r²SCAN predicts that an O atom (bonded to 3 Ga; 3.66 Å from the defect) at interstitial H (charge -1; as a hydroxyl; nearest metals Ga at 2.4 Å, Ga at 2.7 Å, In at 2.8 Å, In at 3.0 Å and Ga at 3.1 Å) in amorphous In-Ga-Zn oxide (In:Ga:Zn = 1:4:1) (remark: such values missed their lab check; a learned potential made the glass; metals trap two of the electrons, and in HSE06 such forms are almost never as stable as charge +1) has a ¹⁷O QCC (C_Q) of 4.25 MHz and an EFG tensor asymmetry of 0.37.